First-principles data

compound  space group  system  theory  remark  result
MoSiO4  Cmmm  F_O (next to 1 Si), 6.25% F-doped  GGA-PBEsol  doubtful: the cells may differ in a second way, such as a distortion that only some of them made, so their differences needn't come from the stated change  density of states within about 0.4 eV of the Fermi energy 0.192 states/eV per atom
In2CaSi2  P4mm  Pb_In (site 1 of 2), 8.33% Pb-doped  GGA-PBEsol  -  density of states within about 0.4 eV of the Fermi energy 0.227 states/eV per atom
CV2  P-3m1  -  GGA-PBEsol  -  density of states within about 0.4 eV of the Fermi energy 0.615 states/eV per atom
Pt5S2Se8  P-3m1  -  r2SCAN+rVV10  -  density of states within about 0.4 eV of the Fermi energy 0.209 states/eV per atom
Al7Mg  R-3m  Au_Mg, substituted fraction x = 1/4  GGA-PBEsol  -  density of states within about 0.4 eV of the Fermi energy 0.396 states/eV per atom
AlTi4N5  R-3m  O_N (site 1 of 3), 20% O-doped  vdW-DF-cx  -  density of states within about 0.4 eV of the Fermi energy 0.339 states/eV per atom
NbWC  P4/nmm  Ta substituting for Nb, 1 in 8  r²SCAN  -  density of states within about 0.4 eV of the Fermi energy 0.478 states/eV per atom
AlNbTiC  P-6m2  Hg_Al (next to 6 Al and 6 Ti), substituted fraction x = 1/8  rSCAN  -  density of states within about 0.4 eV of the Fermi energy 0.321 states/eV per atom
pyrite-type CoSe2  -  Te_Se, 12.5% Te-doped  r²SCAN  -  density of states within about 0.4 eV of the Fermi energy 0.323 states/eV per atom; spin polarisation in the vicinity of the Fermi level 74.87 %; net μ_spin per cell 3.826 Bohr magnetons; largest single-site spin moment (m_max) 1.241 Bohr magnetons
Fe2SeTe  P-6m2  As_Se, substituted fraction x = 1/8  GGA-PBE  -  density of states within about 0.4 eV of the Fermi energy 1.052 states/eV per atom; spin polarisation in the vicinity of the Fermi level -42.44 %; largest single-site spin moment (m_max) 2.362 Bohr magnetons
Ni3CoSi8  Pm-3m  neutral Co_i, 24-atom supercell  GGA-PBE  -  density of states within about 0.4 eV of the Fermi energy 0.226 states/eV per atom
Cu4KS3  P4/mmm  -  r²SCAN  -  density of states within about 0.4 eV of the Fermi energy 0.514 states/eV per atom